DFT results

| Formula | Space group | System | Method | Result | measured |
|---|---|---|---|---|---|
| tetragonal AlY$_4$Zn | P4/mmm, no. 123 | - | DFT-r2SCAN | volume 26.9 Å³ per atom | - |
| orthorhombic Hf$_2$NZr | Cmmm, no. 65 | +2.4% uniaxial deformation along [010] | DFT-HSE06 | volume 17.9 Å³ per atom | - |
| cubic AgI | Fm-3m, no. 225 | - | PET-OMAD-S (machine-learned potential) | Poisson's ratio (Hill average) 0.367; longitudinal speed of sound in a polycrystal 2.850 km/s; transverse speed of sound in a polycrystal 1.305 km/s; elastic Debye temperature 146.3 K | AgI (B3, F-43m): longitudinal speed of sound 2.28 km/s (polycrystal), transverse speed of sound 0.86 km/s (polycrystal); AgI (wurtzite, P63mc): Poisson's ratio 0.413 (298 K, Hill average of measured single-crystal constants, ultrasonic pulse); AgI (zincblende, F-43m): Debye temperature 134 K |
| rhombohedral ordered Cd$_{0.2}$Hg$_{0.4}$Zn$_{0.4}$Te | R3m, no. 160 | - | DFT (LDA) | volume 30.3 Å³ per atom | - |
| cubic Ba$_2$HfO$_6$Sc | Fm-3m, no. 225 | - | DFT-PBEsol | Poisson's ratio (Hill average) 0.267; longitudinal speed of sound in a polycrystal 6.064 km/s; transverse speed of sound in a polycrystal 3.420 km/s; elastic Debye temperature 466.4 K | - |
| Sb3AsO2S4 | Cm | - | r²SCAN+D3(BJ) | energy of formation -0.57 eV per atom | - |
| hexagonal AgF$_2$Na | P6$_3$/mmc, no. 194 | - | vdW-DF | lowest optical phonon at the zone centre (negative if imaginary) 44.39 cm⁻¹ | - |
| hexagonal Ir$_3$MoRu$_3$Ta | P-6m2, no. 187 | - | r²SCAN+D3(BJ) | density of states within about 0.2 eV of the Fermi level 0.682 states/eV per atom | - |